r2SCAN predicts that Bi12TiO20 in I23 has an average atomic basin volume of bismuth from Bader analysis of 19.9 Å3, an average atomic basin volume of titanium from Bader analysis of 8.1 Å3 and an average atomic basin volume of oxygen from Bader analysis of 14.3 Å3.
r2SCAN predicts that ZrNi3 in R-3m has an absorption cross section per unit volume of a small sphere in water from 400 to 700 nm of 8.6 μm²/μm³ and an absorption cross section per unit volume of a small sphere in water from 700 to 1350 nm of 2.4 μm²/μm³.
r2SCAN predicts that MnSn in P63/mmc has a saturation magnetic polarisation Js of 0.91 T and a spin polarization at EF of -4 %.
r2SCAN gives Sr4InP in P4/mmm a volume of 38.2 Å3/atom.
r2SCAN predicts that Ba2AuAl4Si3 in P-4m2 has an Im ε_inter at ħω = 3 eV of 17 and an Im ε_inter at ħω = 5 eV of 6.5.
r2SCAN+rVV10 predicts that Tl3Sc3TiSe8 in R-3m has an energy above the hull (EAH) of 21 meV per atom, a crystal binding energy relative to isolated atoms of 4.49 eV per atom, a density of 6.00 g/cm^3 and a DFT+SOC formation energy of -1.375 eV per atom.
r2SCAN gives BiScIn2O6 in R3 a Sc quadrupolar coupling constant CQ (absolute value) of 7.60 MHz and a frequency of the uppermost Sc NQR line of 1.63 MHz.
r2SCAN+rVV10 predicts that MgCdSeS in P3m1 has an average atomic basin volume of magnesium from Bader analysis of 6.7 Å3, an average atomic basin volume of cadmium from Bader analysis of 21.0 Å3, an average atomic basin volume of selenium from Bader analysis of 35.5 Å3 and an average atomic basin volume of sulfur from Bader analysis of 38.5 Å3.